{"formula": "PtRuP", "sg": "F-43m, No. 216", "xc": "hybrid DFT (HSE06)", "calculated energy gap [eV]": 0.0}
{"formula": "Al3YO6", "sg": "R-3, No. 148", "xc": "MS-B86bl", "average electron effective mass [m0]": 0.41}
{"formula": "NbPdSi", "sg": "Pnma", "case": "-2.4% biaxial strain in the (010) plane", "xc": "hybrid DFT (HSE06)", "volume per atom [Å3/atom]": 15}
{"formula": "HoIn2O4Cl", "sg": "P4/mmm", "case": "on the lattice of HoBi2O4Cl", "xc": "DFT-PBEsol", "DOS within ~0.2 eV of E_F [states/eV per atom]": 0.855, "spin polarisation of the electronic states near the Fermi level [%]": -96.69, "maximum site-projected spin moment [μB]": 3.895}
{"formula": "Pb3Si3N8", "sg": "P-6, No. 174", "case": "-1.6% biaxial strain in the (0001) plane", "xc": "MS1", "calculated direct gap E_g,dir [eV]": 0.477}
{"formula": "CdGeTeO6", "sg": "P-31c, No. 163", "xc": "B1WC", "calculated energy gap [eV]": 3.5}
{"formula": "Ti15Al6Bi2As", "sg": "Fmmm", "xc": "hybrid DFT (HSE06)", "E_f [eV/atom]": -0.4}
{"formula": "Sr2SI2", "sg": "R-3m, No. 166", "xc": "r²SCAN+D3(BJ)", "compression modulus [GPa]": 19}
{"formula": "Cu2Ni5Ti", "sg": "I4/mmm, No. 139", "case": "-0.8% biaxial strain in the (001) plane", "xc": "EAM (force field)", "strain energy per atom [meV/atom]": 0.817, "half-trace of the in-plane stress tensor (compression negative) [GPa]": -1.454}
{"formula": "Ti5Pt4NiGe5", "sg": "R3m", "case": "at 1.5 GPa", "xc": "DFT (r2SCAN)", "ΔV/V [%]": -0.888}
{"formula": "scandium bismuthide", "sg": "Pm-3m, No. 221", "xc": "DFT (r2SCAN)", "E_f [eV/atom]": -0.5}
{"formula": "C6H14F2N2O10Sn2", "sg": "P-1, No. 2", "case": "at 3 GPa", "xc": "sX-LDA", "calculated direct gap E_g,dir [eV]": 3.381, "reciprocal of the direction-averaged inverse hole effective mass [m0]": 2.029}
{"formula": "Pt2ZrVS8", "sg": "P3m1, No. 156", "xc": "rev-vdW-DF2", "magnetization M [μB/atom]": 0.1}
{"formula": "HfMg2GeO6", "sg": "R3, No. 146", "case": "+1.2% uniaxial strain along [0001]", "xc": "PET-MAD-S 1.6+D3(BJ) (machine-learned potential)", "strain energy per atom [meV/atom]": 1.150, "uniaxial stress (tension positive) [GPa]": 2.850}
{"formula": "ScSb2O4Cl", "sg": "P4/mmm, No. 123", "xc": "SevenNet-l3i5 (machine-learned potential)", "lowest Γ-point phonon frequency excluding acoustic modes (imaginary reported as negative) [cm^-1]": 58.26}
{"formula": "Co9CuSn2", "sg": "P-3m1", "xc": "DFT-PBEsol", "E_f [eV/atom]": 0.1}
{"formula": "Cu2Rh", "sg": "Cmcm, No. 63", "xc": "DFT-PBEsol", "compression modulus [GPa]": 200}
{"formula": "WBaPO6", "sg": "P312, No. 149", "xc": "N12", "E_f [eV/atom]": -2.3}
{"formula": "PtPdZnGa", "sg": "P4mm", "xc": "DFT-PBEsol", "Debye temperature derived from elastic moduli [K]": 283.9}
{"formula": "Fe3Ge", "sg": "Pm-3m, No. 221", "xc": "DFT (r2SCAN)", "magnetization M [μB/atom]": 2.0, "experiment": "saturation moment per atom = 1.65 μB (cubic)"}
{"formula": "ScMnSnN", "sg": "P-6m2", "xc": "MACE-MPA-0 (machine-learned potential)", "volume per atom [Å3/atom]": 16}
{"formula": "Ag4Au3Sr2", "sg": "Fmmm, No. 69", "xc": "optB88-vdW", "DOS within ~0.2 eV of E_F [states/eV per atom]": 0.339}
{"formula": "Zn4MgSe4Te", "sg": "R3m, No. 160", "case": "on the lattice of CdZn4Se4Te", "xc": "hybrid DFT (HSE06)", "calculated direct gap E_g,dir [eV]": 1.308}
{"formula": "GeSn2S4Se2", "sg": "C2/m, No. 12", "xc": "HSE06+D3", "calculated direct gap E_g,dir [eV]": 1.573}